Simulation summary

Within GGA-PBEsol, Ca3 Ga1 Pt2 (Fd-3m, No. 227) is found to have a shear modulus of 33 GPa and a Young's modulus (Y) of 86 GPa.
Within RPBE, the In1 N1 Pu3(1 1 1) surface (Pm-3m, No. 221) (remark: on (111), next to In and Pu) is found to have a RPBE energy of N2 fragments coadsorbed on neighboring sites of -1.92 eV.